Computed values

1. triclinic AlCaHfO₆Y (112̄) [P1̄, #2]: DFT-r2SCAN surface energy γ 1.55 J/m2
2. orthorhombic F₂₄P₈PtRu (112) [Cmm2, #35]: r2SCAN+rVV10 surface energy γ 0.11 J/m2
3. monoclinic InNO₄ [P2₁/c, #14]: rev-vdW-DF2 E_form -0.85 eV per atom
4. tetragonal AgCu₂TaTe₄ (001) [P4̄2m, #111]: r2SCAN+rVV10 VBM depth below vacuum 4.45 eV
5. monoclinic Hf₂O₆Zr [P2₁/c, #14]: DFT-HSE06 computed E_g 5.39 eV
6. tetragonal NbNi₈ [I4/mmm, #139]: DFT-PBEsol shear modulus G 93 GPa, Young's modulus E 246 GPa
7. orthorhombic BeO₂Zn [Pca2₁, #29]: DFT-r2SCAN E_form -2.27 eV per atom
8. hexagonal Hf₂LaN₃ [P6₃/mmc, #194]: DFT-r2SCAN shear modulus G 124 GPa, Young's modulus E 308 GPa